monoclinic HfO2(-111) hydroxylated to 2.3 OH/nm² at terminal sites and 2.3 OH/nm² at bridging sites, MoO2Cl2 adsorbed on a full inhibitor layer of aniline (bound by aniline + OH* → C6H6N* + H2O; 4.6 per nm²), less one molecule per cell,, surface cell area 1.31 nm² / r2SCAN+rVV10 (remark: not checked against measurements) / non-dissociative adsorption energy (negative if bound): -1.33 eV
bare TiN(100), reaction C5H13O2Si* + H2O → C5H14O3Si + H* at a full inhibitor layer of trimethoxy(propyl)silane (bound by Si(nPr)(OMe)3 → SiC5H13O2* + CH3O*; 1.7 per nm²), 1.78 nm² cell / optB88-vdW//r2SCAN+rVV10 (remark: r2SCAN+rVV10 missed its lab check on layers' densities and losses; other bonds change too) / barrier height measured from the adsorbed state: 1.52 eV / transition-state energy relative to the separated reactants: 0.97 eV / overall reaction energy, separated reactants to separated products: 1.36 eV
dried amorphous SiO2 with 1.4 × 10¹⁴ free OH/cm² and strained, exposed surface Si, reaction HfCl4 → HfCl3* + Cl* at a full inhibitor layer of (dimethylamino)trimethylsilane (bound by SiMe3(NMe2) → SiC3H9* + C2H6N*; 0.7 per nm²), surface cell area 1.45 nm², p = 10 Pa / transition-state theory on HSE06-D3(BJ)//r2SCAN+rVV10 (remark: not checked against measurements; one patch of a glass that a learned potential made; the slab has a lower form; with estimated vibrations) / log10[k(250 °C)/s⁻¹] for the adsorbed precursor state reacting: 5.0
bare W(110), tricarbonyl(cycloheptatriene)molybdenum adsorbed on a full inhibitor layer of aniline (bound by aniline → C6H6N* + ½ H2; 2.7 per nm²), less one molecule per cell,, 1.48 nm² cell / transition-state theory on rev-vdW-DF2//r2SCAN+rVV10 (remark: not checked against measurements; with estimated vibrations) / Arrhenius activation energy of molecular desorption at 250 °C: 1.33 eV / log10 of the molecular desorption rate constant in s⁻¹ at 150 °C: 5.7 / log10 of the molecular desorption rate constant in s⁻¹ at 250 °C: 8.8 / log10 of the molecular desorption rate constant in s⁻¹ at 350 °C: 10.8